First-principles data

orthorhombic Cu2GeSe3 (space group Imm2), Au substituting for Ge, 1 in 5 / DFT-HSE06 / substitution energy 1.88 eV
Ti5Ru (space group #123), (110) slab, 6.4 Å thick film / DFT-PBEsol / density of states within about 0.2 eV of the Fermi level 1.407 states/eV per atom
GaF3 (space group #167), (10-10) slab, 4.3 Å thick film / DFT-HSE06 (remark: doubtful: the cells may differ in a second way, such as a distortion that only some of them made, so their differences needn't come from the stated change) / surface energy 0.44 J/m²
Pd4Au3 (space group #71) / HISS / density of states within about 0.2 eV of the Fermi level 0.469 states/eV per atom
Pb2CdSSe2 (space group #44), neutral Se antisite on the S site (Se_S), periodic cell with 30 atoms / DFT-HSE06 / theoretical widest gap near the Fermi level 0.860 eV / theoretical gap between filled and empty levels 0.860 eV
Mo2S2SeTe (space group Pm), sheet, 2 layers / TASK (remark: doubtful) / electron affinity 3.51 eV
K4ZnSb2 (space group #166), (11-20) slab, 5.9 Å thick film / HSE12 / ionization potential 2.82 eV
InSnSe3 (space group #162), sheet, 1 monolayer / HSE06+D3 / electron affinity 4.54 eV
Sr3Ag9In2 (space group C2/m), Ba substituting for Sr (18-fold site), 1 in 6 / DFT-PBEsol / substitution energy -0.10 eV
HPN2 (space group #19) / DFT-HSE06 / theoretical widest gap near the Fermi level 6.394 eV / theoretical gap between filled and empty levels 6.394 eV
Ba4SiGeTe8 (space group #6) / M06 / theoretical band gap 2.08 eV
MgHf3Pd12 (space group #123), Zn incorporated on the Pd sublattice (Zn_Pd) (site 1 of 5), on 1 of 24 sublattice sites / N12 (remark: doubtful: it includes the strain energy of another functional's geometry) / substitution energy -0.59 eV
BaLaFeBiO6 (space group #8), neutral O vacancy (V_O) (site 2 of 4), periodic cell with 30 atoms / DFT-r2SCAN / mean outward shift of the defect site's first shell of neighbours -0.205 Å / largest shift of a host atom 0.553 Å
LaRuCo2 (space group R3m), (11-20) surface, 8.3 Å film / r2SCAN+rVV10 / work function 3.66 eV
Nb3WMo2 (space group #74) / DFT-PBEsol / theoretical band gap 0.00 eV
CsRhSeS (space group #160) / DFT-PBEsol (remark: doubtful) / mean electron effective mass 0.32 electron masses
SrIn5 (space group #191), (10-10) slab, 9.0 Å thick film / PET-MAD-S 1.6 (machine-learned potential) / surface energy 0.58 J/m²
Mg2SiO4 (space group #70), Al incorporated on the Si sublattice (Al_Si), on 1 of 4 sublattice sites / EV93 / net spin moment of the cell 0.998 μB / largest spin moment on one atom 0.133 μB
SrZn2AlSi (space group #107), (100) slab, 10.6 Å thick film / HSE12s (remark: doubtful: it includes the strain energy of another functional's geometry) / surface energy 0.92 J/m²
La2ScTe2S2 (space group #139), (100) slab, 9.5 Å thick film / DFT-PBEsol / density of states within about 0.2 eV of the Fermi level 0.613 states/eV per atom
FePd3 (space group #166), (11-20) slab, 4.1 Å thick film / DFT-r2SCAN / net magnetic moment 1.10 μB per atom
Sn3GeS4Se4, neutral S antisite on the Se site (S_Se) (site 3 of 4) in a sheet, periodic cell with 36 atoms / rev-vdW-DF2 / ionization potential 6.20 eV
Al5As3Sb2 (space group R3m), (11-20) surface, 6.2 Å film / HISS+SOC / theoretical smallest direct gap 0.889 eV
HfTi2Si2 (space group P4/mbm), (101) surface, 6.0 Å film / DFT-HSE06 / density of states within about 0.2 eV of the Fermi level 0.412 states/eV per atom